Calculated properties

| Compound | Symmetry | System | Functional | Remark | Result | experiment |
|---|---|---|---|---|---|---|
| HfO2 | Pbca | (001) surface, 5.0 Å film | MS2 | - | theoretical smallest direct gap 3.515 eV | bulk HfO2 (phase not stated): smallest direct gap = 5.9 eV |
| rock-salt MgS | Fm-3m | (001) surface, 15.7 Å film | DFT-PBE | - | avg. NN distance rNN 2.576 angstrom; z_max − z_min of the slab's atomic positions 13.22 angstrom; shortest interatomic distance 2.510 angstrom | - |
| C2 Ge1 Re4 Si1 Y2 | Amm2 | - | DFT-r2SCAN | doubtful: the cell and its end members may not have kept one structure | mixing energy relative to YRe2SiC and YRe2GeC in the Cmcm structure -1.243 meV per atom | - |
| P2 Pt1 Se6 Sn1 | C2 | - | DFT-PBE | - | mh* (harmonic average over directions) 2.102 m_e | - |
| WSTe | P63mc | sheet, 1 layer | DFT-r2SCAN | - | theoretical Eg 1.47 eV | - |
| Ge1 N8 Si5 | R-3m | H(i)[0], 28 atoms per supercell | DFT-PBEsol | - | largest displacement of a host atom 0.128 angstrom | - |
| B2 CoFe | Pm-3m | (110)-oriented surface, 4.0 Å slab | DFT-r2SCAN | doubtful: it includes the strain energy of another functional's geometry | E_surf 2.67 J/m² | - |
| magnesium metasilicate | R3c | V(Mg)[0], 40 atoms per supercell | DFT (LDA) | - | cell spin magnetic moment 2 μB; highest spin magnetic moment among all atomic sites 0.253 μB | - |
| Mo1 O9 Re2 | P-3m1 | - | PET-MAD-S 1.6 (machine-learned potential) | - | G_VRH 118.3 GPa; Young's modulus E in the Hill approximation 303.7 GPa; elastic stiffness coefficient c11 385.8 GPa; elastic stiffness coefficient c12 127.7 GPa; elastic stiffness coefficient c13 188.7 GPa; elastic stiffness coefficient c33 325.1 GPa | - |
| Bi2 Sb2 Se1 Te5 | Cm | two-dimensional crystal, number of layers: 1 | DFT-HSE06 | doubtful | ionization energy 5.57 eV | - |
| Ni1 Pd1 Si2 | P21 | (100)-oriented surface, 13.5 Å slab | DFT (LDA) | - | E_surf 1.34 J/m² | - |
| Cd1 Pb1 S1 Se1 | R3m | - | DFT-PBEsol | without LO-TO splitting | highest phonon wavenumber at q = 0 (without LO–TO splitting) 203 cm⁻¹ | - |
| Li1 Zn5 | P-62m | - | DFT-PBE | - | ħω_p,c 7.986 eV; ρ0λ averaged over transport directions 11.25 10⁻¹⁶ Ω m²; in-plane ρ0 × λ (⊥ c) 12.25 10⁻¹⁶ Ω m²; ρλ figure of merit for c-axis transport 9.660 10⁻¹⁶ Ω m²; Voigt-Reuss-Hill Poisson ratio ν_VRH 0.270; longitudinal sound speed in the polycrystalline material 4.122 km s⁻¹ | - |
| In1 N3 Sc2 | C2/m | (100)-oriented surface, 9.5 Å slab | DFT (LDA) | - | ionization energy 4.47 eV | - |
| Na2 Nb1 S6 Ta1 | R3 | - | PET-OMat-S (machine-learned potential) | - | highest Gamma-point phonon wavenumber of the calculated cell 448.1 cm⁻¹ | - |
| TaNb3 | Fm-3m | (110) surface, 11.6 Å film | DFT-PBE | - | vacuum work function 4.74 eV | - |
| Zr3Si3N8 | R3 | neutral N vacancy (next to 1 Si), 28-atom cell | DFT-PBEsol | - | theoretical width of the largest electronic gap close to EF 1.395 eV; theoretical energy separation between the highest filled and lowest empty states 0.308 eV | - |
| zinc blende ZnS | - | V(Zn)[0], supercell size: 32 atoms, chemical potential limit: Zn-rich | DFT-r2SCAN | - | E_form 4.62 eV | - |
| VAlBi | P3112 | - | DFT (LDA) | doubtful | E_f 0.21 eV atom⁻¹ | - |
| Cu1 Ru2 Ti1 | P4/mmm | (110)-oriented surface, 6.5 Å slab | DFT-r2SCAN | doubtful: it includes the strain energy of another functional's geometry | E_surf 2.21 J/m² | - |
| Cd1 Mg3 O6 Zn2 | P1 | - | SevenNet-l3i5+D3(BJ) (machine-learned potential) | - | V/N 12.7 Å³/atom | - |
| Ni1 Pd1 Pt2 Si4 | Pm | Au(Pt) (next to 2 Pd, 2 Pt and 6 Si), x_Au = 12.5% | DFT-PBEsol | - | a 5.440 angstrom; lattice parameter b 3.527 angstrom; unit-cell edge length c 5.905 angstrom; average of the 10 shortest interatomic distances from the doping site 2.700 angstrom; ΔV/V (per-atom volumes) 0.683 % | - |
| silver copper sulfide | Pnma | Mn(Cu), x_Mn = 25% | DFT-PBEsol | doubtful: the moment doesn't fit the electron count, so bands are partly filled on this k-mesh | cell spin magnetic moment 3.897 μB; highest spin magnetic moment among all atomic sites 3.697 μB | - |
| Ga1 S3 Sc1 | P3m1 | two-dimensional crystal, layer count 3 | PET-OMAD-S+D3(BJ) (machine-learned potential) | - | cleaving energy 0.71 J/m² | - |
| VNbO4 | I-4m2 | - | DFT-PBEsol | doubtful: it includes the strain energy of another functional's geometry | E_f -2.60 eV atom⁻¹ | - |
| Al1 In1 N2 | P3m1 | (11-20)-oriented surface, 8.2 Å slab | PBE0@PBE | - | electron affinity (EA) 3.61 eV | - |
| Se3 Ta1 Te1 W1 | P3m1 | Sb(W), 1-in-4 replacement | DFT (LDA) | doubtful: it includes the strain energy of another functional's geometry | energy of substitution 3.19 eV | - |
| Hg1 Mg1 Se1 Te1 | R3m | (11-20)-oriented surface, 8.9 Å slab | DFT-PBEsol | - | avg. NN distance rNN 2.642 angstrom; z_max − z_min of the slab's atomic positions 7.704 angstrom; shortest interatomic distance 2.532 angstrom | - |
| Al1 Ga1 In1 P3 | P3m1 | (11-20)-oriented surface, 7.9 Å slab | DFT-PBEsol | - | theoretical Eg 1.27 eV | - |
| MoPt2-type VPt2 | - | (001)-oriented surface, 16.8 Å slab | DFT-PBE | - | avg. NN distance rNN 2.699 angstrom; z_max − z_min of the slab's atomic positions 15.28 angstrom; shortest interatomic distance 2.693 angstrom | - |
| 4H-tin disulfide | - | two-dimensional crystal, layer count 2 | DFT (LDA) | - | electron affinity (EA) 5.50 eV | SnS2 (P-3m1): electron affinity = 4.16 eV (single crystal, 300 K, slight surface contamination, possible band bending, XPS and IPES) |
| Ge3SSeTe | Cm | (010) surface, 6.0 Å film | LAK | - | ionization energy 5.13 eV | - |